Simulation summary

With DFT-HSE06, we obtain for BaSeBr in Immm (uniaxial [010] strain of -4.5%) a calculated smallest direct gap of 2.706 eV.
Calculations on CaCu2SiS4 in I-42m (+1.6% uniaxial strain along [100], other dimensions held) with RS-DDH yield a calculated smallest direct gap of 3.345 eV.